Simulation summary

Q: What does r²SCAN+rVV10 on rescaled r²SCAN geometries give for N migration by the interstitial mechanism in Re in P63/mmc (remark: the same calculation in r2SCAN missed its lab check on diffusivities)?
A: The E$_{m}$ (3D diffusion, without ZPE) is 2.01 eV and the E$_{m}$ for 3D diffusion (incl. r2SCAN ZPE) is 1.99 eV.

Task: estimate the RPBE on rescaled r²SCAN geometries result for $\mathrm{He_{i}}$ migration in tantalum heminitride (Ta$_{2}$N) in P$\bar{3}$1m, trigonal (remark: not checked against measurements; reaching this path from the most stable site may cost more).
Answer: E$_{m}$ (3D diffusion, without ZPE) 0.57 eV and E$_{m}$ for 3D diffusion (incl. r2SCAN ZPE) 0.56 eV

Task: estimate the PBEsol on rescaled r²SCAN geometries result for C migration by the interstitial mechanism in MoN in Pnma (at rest C takes a site of N and pushes that atom out) (remark: not checked against measurements; a lower path may have been missed; reaching this path from the most stable site may cost more).
Answer: E$_{m}$ (3D diffusion, without ZPE) 4.00 eV and E$_{m}$ for 3D diffusion (incl. r2SCAN ZPE) 3.98 eV

Q: What does PBEsol on rescaled r²SCAN geometries give for I migration by the interstitial mechanism in Pd in Fm-3m (remark: not checked against measurements; run without spin, though r2SCAN would give the crystal moments; the small cell strains the interstitial, raising its energy; the small cell strains the saddle, raising its energy)?
A: The E$_{m}$ (3D diffusion, without ZPE) is 0.59 eV and the E$_{m}$ for 3D diffusion (incl. r2SCAN ZPE) is 0.57 eV.

Q: What does RPBE on rescaled r²SCAN geometries give for B migration by the interstitial mechanism in V2AlC in P63/mmc (remark: not checked against measurements)?
A: The E$_{m}$ (3D diffusion, without ZPE) is 2.50 eV and the E$_{m}$ for 3D diffusion (incl. r2SCAN ZPE) is 2.54 eV.

Q: What does r²SCAN+rVV10 on rescaled r²SCAN geometries give for Br migration by the interstitial mechanism in RhSi in Pnma (at rest Br takes a site of Si and pushes that atom out) (remark: not checked against measurements; the lowest interstitial has a host atom off its site, which may take a high barrier to reach; the small cell strains the interstitial, raising its energy; the small cell strains the saddle, raising its energy; a lower path may have been missed)?
A: The E$_{m}$ (3D diffusion, without ZPE) is 2.45 eV and the E$_{m}$ for 3D diffusion (incl. r2SCAN ZPE) is 2.45 eV.